DFT results

ZrNi4Pt (F-43m)
functional: r2SCAN, with independent particles
film's extinction coefficient k at 365 nm: 3.02
film's refractive index n at 365 nm: 2.80

aluminum iridium oxide Al₂IrO₆ (P4₂/mnm, No. 136), temperature: 300, mass of: Al, mass: 45.0
functional: Boltzmann equation in PET-OMat, on a structure that the potential relaxed and DFT didn't, with Al's mass set to 45
mean width of the phonons, as a share of their frequency, at 300 K by the Boltzmann equation in a learned potential, with one element's mass changed: 0.92 %
share of the lattice thermal conductivity that is tunnelling between modes at 300 K by the Boltzmann equation in a learned potential, with one element's mass changed: 1.05 %
share of the heat-carrying phonons' scattering that is by four-phonon collisions at 300 K by the Boltzmann equation in a learned potential, with one element's mass changed: 3.4 %
free path beyond which half of the heat is carried at 300 K by the Boltzmann equation in a learned potential, with one element's mass changed: 84.1 nm

CaAsP₂ (P1̄, No. 2), temperature: 300
functional: r2SCAN
remark: without scattering by electrons
lattice thermal conductivity in its best direction at 300 K by the Boltzmann equation in r2SCAN: 5.17 W/(m K)
mean lattice thermal conductivity with one isotope of each element at 300 K by the Boltzmann equation in r2SCAN: 4.03 W/(m K)
lattice thermal conductivity along a at 300 K by the Boltzmann equation in r2SCAN: 4.22 W/(m K)
lattice thermal conductivity along b at 300 K by the Boltzmann equation in r2SCAN: 2.92 W/(m K)
lattice thermal conductivity along c at 300 K by the Boltzmann equation in r2SCAN: 5.10 W/(m K)

barium strontium lead oxide BaSrPb₂O₆ (Pmn2₁, No. 31)
functional: r2SCAN
density: 7.97 g/cm³
energy above competing phases: 9 meV/atom
cohesive energy: 4.57 eV/atom